Computed values

When ordered Ge0.4Sn0.6 (space group R3m) (biaxially strained by +4.5% in the (0001) plane) is calculated with r2SCAN, the lowest zone-center optical phonon frequency (negative if imaginary) is 30.86 cm⁻¹.
When SrMgS2O8 (space group R-3) (-1.5% biaxial strain in the (0001) plane) is calculated with MACE-MPA-0 (machine-learned potential), the lowest zone-center optical phonon frequency (negative if imaginary) is 62.61 cm⁻¹.
When h-TiAl2 (applied [100]–[001] shear of +4.5%) is calculated with MACE-MPA-0 (machine-learned potential), the lowest zone-center optical phonon frequency (negative if imaginary) is 194.9 cm⁻¹.
When AuNi2Zn (space group I-4m2) is calculated with PBEsol, the lowest zone-center optical phonon frequency (negative if imaginary) is 129.4 cm⁻¹.
We ran r2SCAN on NiAs-type MgTe (space group P63/mmc) (+3% biaxial strain in the (11-20) plane, other dimensions held) and found that its lowest zone-center optical phonon frequency (negative if imaginary) is 81.04 cm⁻¹, its mean clamped-ion dielectric constant is 7.583 and its mean long-wavelength refractive index is 2.754.
When chalcopyrite copper thiogallate is calculated with MACE-MPA-0 (machine-learned potential), the lowest zone-center optical phonon frequency (negative if imaginary) is 79.85 cm⁻¹.
When ZrMoS4 (space group Pm) (biaxially strained by -1.5% in the (001) plane) is calculated with rVV10, the lowest zone-center optical phonon frequency (negative if imaginary) is 110.6 cm⁻¹.
We ran r2SCAN on ScZrRhCu (space group F-43m) (biaxially strained by +1.5% in the (001) plane) and found that its lowest zone-center optical phonon frequency (negative if imaginary) is 72.39 cm⁻¹.
When PNO2F6 (space group C2/m) is calculated with rVV10, the lowest zone-center optical phonon frequency (negative if imaginary) is 37.60 cm⁻¹.
When AlB3As4 (space group R3m) (external pressure of 4 GPa) is calculated with MACE-MPA-0 (machine-learned potential), the lowest zone-center optical phonon frequency (negative if imaginary) is 61.99 cm⁻¹.
When Mg3ZnTe4 (space group P-43m) is calculated with r2SCAN, the lowest zone-center optical phonon frequency (negative if imaginary) is 57.91 cm⁻¹.
When KNa2Au3SbP (space group R3m) (+1.6% (0001) biaxial strain, out-of-plane dimension fixed) is calculated with PBEsol, the lowest zone-center optical phonon frequency (negative if imaginary) is 38.18 cm⁻¹.
We ran PET-OMat-S (machine-learned potential) on BeCu2BrCl3 (space group Cm) (biaxially strained by -1.6% in the (010) plane) and found that its lowest zone-center optical phonon frequency (negative if imaginary) is 49.66 cm⁻¹.
When Hg2ZnSeTe2 (space group I-4m2) is calculated with r2SCAN, the lowest zone-center optical phonon frequency (negative if imaginary) is 20.78 cm⁻¹.
We ran MACE-MPA-0 (machine-learned potential) on Rh2PtCuAl4 (space group C222) and found that its lowest zone-center optical phonon frequency (negative if imaginary) is 71.23 cm⁻¹.
When MgHg5ZnTe7 (space group R3m) is calculated with PBEsol, the lowest zone-center optical phonon frequency (negative if imaginary) is 13.25 cm⁻¹.